First-principles data

| compound | system | theory | remark | quadrupole coupling C_Q of ¹¹⁵In [MHz] |
|---|---|---|---|---|
| amorphous indium zinc oxide with an atomic In:Zn ratio of 5:1 | In atom (bonded to 5 O; 2.85 Å from the defect) at two interstitial H from a split H2 (charge 0; as one H on metal and a hydroxyl; the metals nearest to either H are In at 1.8 Å, Zn at 2.3 Å, Zn at 2.4 Å, In at 2.8 Å and In at 2.8 Å) | LAK on r2SCAN geometries | such values missed their lab check, which had only other elements; a learned potential made the glass | -250 |